DFT results

With DFT (LDA), we obtain for ScInGa2O6 [R3, no. 146] a calculated density of 6.227 g/cm³, a mean NN distance of 1.955 Å, an a of 5.175 Å, a c-axis lattice parameter of 13.63 Å, a mean In–neighbor distance (6 nearest neighbors) of 2.164 Å and a mean Ga–neighbor distance (6 nearest neighbors) of 2.002 Å.
Calculations on GeCSi6 [Pm, no. 6] with DFT-PBE yield a calculated density of 2.932 g/cm³, a mean NN distance of 2.161 Å, an a of 6.092 Å, a length of lattice vector b of 3.656 Å, a c-axis lattice parameter of 6.437 Å and a conventional-cell β of 90.47 degrees.
With DFT-PBEsol, we obtain for CaSn3Se3S [Pm-3m] a calculated density of 5.413 g/cm³, a mean NN distance of 2.944 Å, an a of 5.887 Å, a mean Se–neighbor distance (6 nearest neighbors) of 2.944 Å and a mean S–neighbor distance (6 nearest neighbors) of 2.944 Å.
With DFT-PBE, we obtain for SnSi3Ge4 [Amm2, no. 38] a calculated density of 5.374 g/cm³, a mean NN distance of 2.638 Å, an a of 5.734 Å, a length of lattice vector b of 5.270 Å, a c-axis lattice parameter of 10.09 Å and a mean Sn–neighbor distance (6 nearest neighbors) of 2.848 Å.
Calculations on Hf3Ru3BiP2 [P-6, no. 174] with DFT-PBEsol yield a calculated density of 12.59 g/cm³, a mean NN distance of 2.560 Å, an a of 6.650 Å, a c-axis lattice parameter of 3.823 Å and a mean P–neighbor distance (9 nearest neighbors) of 2.568 Å.
With PBE+D3(BJ), we obtain for Sb2SeSI2 [Pmc21, no. 26] a calculated density of 5.647 g/cm³, a mean NN distance of 2.765 Å, an a of 4.082 Å, a length of lattice vector b of 10.25 Å, a c-axis lattice parameter of 8.549 Å and a mean Se–neighbor distance (3 nearest neighbors) of 2.738 Å.
With DFT-PBE, we obtain for AlIn2GaN4 [Pm, no. 6] a calculated density of 5.847 g/cm³, a mean NN distance of 1.982 Å, an a of 5.529 Å, a length of lattice vector b of 3.367 Å, a c-axis lattice parameter of 5.833 Å and a conventional-cell β of 90.04 degrees.
With DFT-PBEsol, we obtain for InGa3PAs2Sb [Pmm2, no. 25] a calculated density of 5.266 g/cm³, a mean NN distance of 2.445 Å, an a of 4.124 Å, a length of lattice vector b of 8.226 Å, a c-axis lattice parameter of 5.824 Å and a mean In–neighbor distance (4 nearest neighbors) of 2.591 Å.